crystal & space group & system & theory & remark & result \\
\hline
V$_3$B$_2$ & P4/mbm & substitutional F impurity at the B site ($\mathrm{F_{B}}$), 1 in every 12 substituted & HSE12s & - & D(E) averaged from about 0.4 eV below to about 0.4 eV above E$_F$ 0.272 states/eV per atom \\
bcc Mo & - & substitutional Na impurity (NaMo), 1 in every 32 substituted & r2SCAN & doubtful & D(E) averaged from about 0.4 eV below to about 0.4 eV above E$_F$ 0.549 states/eV per atom \\
HfMoSi4 & P4/mmm & neutral Si vacancy (9-fold site), 24-atom cell & LDA & - & D(E) averaged from about 0.4 eV below to about 0.4 eV above E$_F$ 0.402 states/eV per atom \\
Fe$_2$AlGe & Pm$\bar{3}$m & neutral interstitial He ($\mathrm{He_{i}}$), supercell size: 32 atoms & r2SCAN+rVV10 & - & D(E) averaged from about 0.4 eV below to about 0.4 eV above E$_F$ 0.707 states/eV per atom \\
TaWO4 & Cm & neutral W-on-Ta antisite, 36-atom cell & HSE06+D3(BJ) & - & D(E) averaged from about 0.4 eV below to about 0.4 eV above E$_F$ 0.134 states/eV per atom \\
MnPt$_4$Pd$_3$ & I4/mmm & - & HSE06 & - & D(E) averaged from about 0.4 eV below to about 0.4 eV above E$_F$ 0.558 states/eV per atom; spin polarisation near the Fermi level -28.16 %; largest local spin magnetic moment μ$_{spin}$ 4.357 μB \\
LiNbO3-type LiReO$_3$ & - & - & r2SCAN & - & D(E) averaged from about 0.4 eV below to about 0.4 eV above E$_F$ 0.444 states/eV per atom \\
Ti3Nb2CN4 & I4mm & neutral C vacancy, 50-atom cell & r2SCAN & - & D(E) averaged from about 0.4 eV below to about 0.4 eV above E$_F$ 0.412 states/eV per atom \\
BaSrCa2Au4In4 & C2/m & - & PBEsol & - & D(E) averaged from about 0.4 eV below to about 0.4 eV above E$_F$ 0.584 states/eV per atom; SrCaAu$_2$In$_2$–BaCaAu$_2$In$_2$ mixing energy (P$\bar{3}$m1 endmembers as reference) 1.980 meV/atom \\
L12 TaIr$_3$ & - & - & MS-PBEl & - & D(E) averaged from about 0.4 eV below to about 0.4 eV above E$_F$ 0.395 states/eV per atom \\
Au$_3$Ag$_{12}$Cu & P4/mmm & substitutional Pd impurity at the Ag site (PdAg) (site 1 of 5), 1 in every 24 substituted & HSE06 & - & D(E) averaged from about 0.4 eV below to about 0.4 eV above E$_F$ 0.267 states/eV per atom \\
MgPt5Ga & P4/mmm & neutral B interstitial, 28-atom cell & HISS & - & D(E) averaged from about 0.4 eV below to about 0.4 eV above E$_F$ 0.439 states/eV per atom \\
HfNiGa & P$\bar{6}$2m & - & r2SCAN-L & - & D(E) averaged from about 0.4 eV below to about 0.4 eV above E$_F$ 0.390 states/eV per atom \\
Sc$_3$Ni$_2$Ga & P4/mmm & substitutional Cu impurity at the Ni site (CuNi), 1 in every 8 substituted & TM & - & D(E) averaged from about 0.4 eV below to about 0.4 eV above E$_F$ 0.649 states/eV per atom \\
Sc$_7$P$_3$ & P6$_3$mc & neutral Sc vacancy defect (VSc) (site 1 of 3), supercell size: 40 atoms & r2SCAN & - & D(E) averaged from about 0.4 eV below to about 0.4 eV above E$_F$ 0.877 states/eV per atom \\
Ru$_4$Rh & P$\bar{3}$m1 & - & r2SCAN+SOC & - & D(E) averaged from about 0.4 eV below to about 0.4 eV above E$_F$ 0.899 states/eV per atom \\
Pt$_5$B$_2$ & P$\bar{1}$ & neutral Pt interstitial ($\mathrm{Pt_{i}}$), supercell size: 28 atoms & r2SCAN+SOC & - & D(E) averaged from about 0.4 eV below to about 0.4 eV above E$_F$ 0.427 states/eV per atom \\
LaCoGa6 & P4/mmm & Al substituting for Ga (next to 2 Co and 3 Ga), 1 in 24 & PBEsol & - & D(E) averaged from about 0.4 eV below to about 0.4 eV above E$_F$ 0.406 states/eV per atom \\
MoSi$_7$C$_8$ & I$\bar{4}$m2 & - & HSEsol & - & D(E) averaged from about 0.4 eV below to about 0.4 eV above E$_F$ 0.021 states/eV per atom; spin polarisation near the Fermi level 64.95 %; largest local spin magnetic moment μ$_{spin}$ 1.152 μB \\
AgTi2ZrN & P4/mmm & point defect Hf_Zr, 12.5% Hf substitution & r2SCAN+SOC & - & D(E) averaged from about 0.4 eV below to about 0.4 eV above E$_F$ 0.735 states/eV per atom \\
Pt$_2$Si & P31m & substitutional Ni impurity at the Pt site (NiPt) (11-fold site), 1 in every 18 substituted & r2SCAN & - & D(E) averaged from about 0.4 eV below to about 0.4 eV above E$_F$ 0.195 states/eV per atom \\
CaZnAl & C2/m & substitutional Cd impurity at the Zn site (CdZn), 1 in every 12 substituted & PBEsol & - & D(E) averaged from about 0.4 eV below to about 0.4 eV above E$_F$ 0.481 states/eV per atom \\
Pt$_5$S$_2$Se$_6$Te$_2$ & Cm & neutral Te vacancy defect (VTe) (site 1 of 2), supercell size: 30 atoms & r2SCAN+D3(BJ) & - & D(E) averaged from about 0.4 eV below to about 0.4 eV above E$_F$ 0.298 states/eV per atom \\
Au$_7$CuIn$_2$Sb$_2$ & C2/m & neutral Cu-on-In antisite (CuIn), supercell size: 24 atoms & HSE06 & - & D(E) averaged from about 0.4 eV below to about 0.4 eV above E$_F$ 0.342 states/eV per atom \\
MoMnFeGa & F$\bar{4}$3m & substitutional Sn impurity at the Ga site (SnGa), 1 in every 8 substituted & HSE06 & - & D(E) averaged from about 0.4 eV below to about 0.4 eV above E$_F$ 0.147 states/eV per atom \\
Pt$_3$Ag$_5$ & P4/mmm & - & mBEEF & - & D(E) averaged from about 0.4 eV below to about 0.4 eV above E$_F$ 0.712 states/eV per atom \\
Sr$_2$Rh$_4$ZnGa$_3$ & C222 & substitutional Tl impurity at the Ga site (TlGa) (4-fold site), 1 in every 9 substituted & PBEsol & - & D(E) averaged from about 0.4 eV below to about 0.4 eV above E$_F$ 0.371 states/eV per atom \\
CoCuIn & Cmcm & - & HSE06 & - & D(E) averaged from about 0.4 eV below to about 0.4 eV above E$_F$ 0.312 states/eV per atom; largest local spin magnetic moment μ$_{spin}$ 1.962 μB \\
RuRhPt$_2$Al$_4$ & P4mm & - & HSEsol & - & D(E) averaged from about 0.4 eV below to about 0.4 eV above E$_F$ 0.204 states/eV per atom \\
Ca2RhGeSn & C2/m, no. 12 & - & mBEEF & - & D(E) averaged from about 0.4 eV below to about 0.4 eV above E$_F$ 0.428 states/eV per atom \\
B$_5$N$_4$As & Imm2 & - & PBEsol & - & D(E) averaged from about 0.4 eV below to about 0.4 eV above E$_F$ 0.037 states/eV per atom \\
Ba$_3$ScTi$_2$O$_9$ & P$\bar{3}$m1 & - & r2SCAN & - & D(E) averaged from about 0.4 eV below to about 0.4 eV above E$_F$ 0.436 states/eV per atom; spin polarisation near the Fermi level -45.03 %; largest local spin magnetic moment μ$_{spin}$ 0.201 μB \\